## B20 GeRh(100) slab [P213, #198]
r2SCAN meta-GGA results
work function φ: 4.57 eV

## In2Te (indium telluride) [P-3m1, #164], (01-12)-oriented surface
r2SCAN meta-GGA results
work function φ: 3.72 eV

## Ni2TiSi (nickel titanium silicide) [P63/mmc, #194], (11-20)-oriented surface, spin-paired calculation
r2SCAN meta-GGA results
work function φ: 4.76 eV

## L21 AlNi2Zr(331) slab, spin-paired calculation
r2SCAN meta-GGA results
work function φ: 3.64 eV